[hybrid DFT (HSE06)] Bi₂HgTiO₆ in R3, No. 146: computed least direct gap = 3.45 eV, density = 8.69 g/cm³, energy above competing phases = 70 meV/atom
[DFT (r2SCAN)] LaVC₂ in P6₃/mmc, No. 194, without spin polarization: formation energy = -0.33 eV/atom
[DFT (PBE)] KCuMn₃S₄ in Cmme, No. 67: computed band gap = 0.72 eV
[DFT (r2SCAN)] Y2PtSi2 in P63/mmc: magnetic moment = 0.08 μB/atom
[DFT (r2SCAN)] Yb₂FeP₂ in Ibam, No. 72: density = 7.70 g/cm³, energy above competing phases = 70 meV/atom, cohesive energy = 4.21 eV/atom, states at Fermi level = 0.43 per eV per atom
[DFT (r2SCAN)] SrNiPd₄Ge₃ in Cmcm, No. 63: volume = 17.6 Å³/atom
[DFT (PBE)] GdRu₆SnB₂ in P4/mmm, No. 123: largest atomic moment = 6.95 μB, magnetisation = 0.53 T, size of the spin polarisation at Fermi level = 16 %, lead of parallel spins over the best other order = 3 meV per magnetic atom
[DFT (r2SCAN)] ThCuGa in P6₃/mmc, No. 194: bulk modulus = 100 GPa